Simulation summary

Calculations on AlP [Pbam] with r2SCAN+rVV10 yield a magnetic moment of 0.00 μB/atom.

With r2SCAN+rVV10, we obtain for hexagonal AlSbO3 [P6322, No. 182] a magnetic moment of 0.00 μB/atom.

Calculations on triclinic KLi3TiO4 [P-1, No. 2] with r2SCAN+rVV10 yield a magnetic moment of 0.00 μB/atom.

With PBEsol, we obtain for hexagonal Hf3InB5 [P-6m2, No. 187] a magnetic moment of 0.00 μB/atom.

Calculations on In7AlP8 [F-43m] with r2SCAN+rVV10 yield a magnetic moment of 0.00 μB/atom.

With r2SCAN+rVV10, we obtain for monoclinic K2PdSe2 [C2/m, No. 12] a magnetic moment of 0.00 μB/atom.

Calculations on orthorhombic Mo4ZnSnB4 [C222, No. 21] with r2SCAN yield a magnetic moment of 0.00 μB/atom.

With r2SCAN+rVV10, we obtain for 2H-MoS2 a magnetic moment of 0.00 μB/atom.

Calculations on orthorhombic Pa3GeSe2 [Immm, No. 71] with r2SCAN+D4 yield a magnetic moment of 0.00 μB/atom.

With r2SCAN+rVV10, we obtain for insizwaite (PtBi2) a magnetic moment of 0.00 μB/atom.

Calculations on tetragonal V2O5 [P4/nmm, No. 129] with HSE06 yield a magnetic moment of 0.00 μB/atom.

With r2SCAN, we obtain for orthorhombic Ag2CuReO4Te [P212121, No. 19] a magnetic moment of 0.00 μB/atom.